Calculated properties

Q: What does r2SCAN+rVV10 give for the band of the rock of CH3 bonded to Si (mixed with the antisymmetric Si-C stretch of CH3 bonded to Si; the 3rd highest in wavenumber of 3 such; 2 modes per cell) at the reacting site before the step O-SiMe3* + ZrCl4 → O-ZrCl3* + SiMe3Cl (earlier: SiMe3(NMe2) binds at O-H and loses NMe2 as HNMe2) on (101) surface of α-cristobalite SiO₂ with 4.9 Q³ silanols/nm² (cell area 1.6 nm²) (remark: less sure, as it couples to atoms that were held)?
A: The share of the named motion in the band is 64 %.